Simulation summary

According to r2SCAN, ZrAgIn₂ (No. 123) has a density of states within about 0.2 eV of the Fermi level of 0.359 states/eV per atom, a mean Fermi velocity of 6.172 10⁵ m/s, a Drude plasma energy (mean over directions) of 4.560 eV, a Drude plasma energy (in the basal plane) of 4.321 eV, a Drude plasma energy (along c) of 5.002 eV and a resistivity times mean free path, ρλ (mean over directions) of 17.33 10⁻¹⁶ Ω m².
According to PET-OMat-S (machine-learned potential), YScCu2Si2 (Imm2) has a highest zone-centre vibration of the computed cell of 361.6 cm⁻¹.
At the PBEsol level, InGa₆As₇ (No. 160) shows an elastic constant C44 of 34.76 GPa, a Poisson's ratio (Hill average) of 0.252, a Vickers hardness (empirical estimate) of 5.919 GPa, a longitudinal speed of sound in a polycrystal of 4.701 km/s, a transverse speed of sound in a polycrystal of 2.706 km/s and an elastic Debye temperature of 312.6 K.
At the r2SCAN level, Cs₂BaCd₂Se₄ (No. 12) (ε = +3.6% along [100], all other strain components zero) shows a lowest optical phonon at the zone centre (negative if imaginary) of 32.85 cm⁻¹, a mean electronic relative permittivity of 4.433 and a long-wavelength refractive index (mean over directions) of 2.106.